Formula & System & Method & Remark & Activation barrier from the adsorbed reactant [eV] & Reverse activation barrier from the separately adsorbed products [eV] \\
\hline
O2_ads → 2 O_ads on Rh(111) (preadsorbed Cp, 1.3 nm⁻²) & surface cell area 1.57 nm² & optB88-vdW//rev-vdW-DF2 & the same calculation in rev-vdW-DF2 missed its lab check on clean surfaces' barriers & 0.05 & 2.64 \\